## potassium indium sulfide KInS2 (space group C2/c)
r2SCAN+rVV10 results
hole effective mass along the b axis: 1.9 mₑ
a-axis hole effective mass: 2.0 mₑ
hole effective mass perpendicular to the ab plane: 20 mₑ

## intermetallic Ba2InGa7 (space group P-4m2)
r2SCAN meta-GGA results
V/N: 23.3 Å³ per atom

## Cl5 I1 K6 (space group C2/m)
r2SCAN+rVV10 results
energy separation between the two highest valence bands: 0.00 eV

## La2Rh2Ir5 (space group R-3m)
r2SCAN meta-GGA results
density of states at the Fermi energy including spin-orbit interaction: 0.87 per eV per atom
cohesive energy with SOC: 6.12 eV/atom

## Cu2Al5 (space group C2/c)
r2SCAN meta-GGA results
density of electronic states at εF: 0.24 per eV per atom

## C10H17N7O2 (space group P-1)
r2SCAN+rVV10 results
N 2p electron count per atom (filled states): 3.0
occupied N 2p band centre relative to the VBM: -4.99 eV

## barium palladium bismuth arsenide BaPd2BiAs (space group P21/m)
r2SCAN meta-GGA results
formation enthalpy: -0.77 eV/atom

## VFe2Ni9 (space group P4/mmm)
r2SCAN meta-GGA results
shear modulus: 110 GPa
elastic modulus (E): 284 GPa
Poisson's ratio: 0.29
volumetric mass density: 8.80 g/cm³
bulk modulus: 221 GPa
Ranganathan–Ostoja-Starzewski anisotropy index: 0.70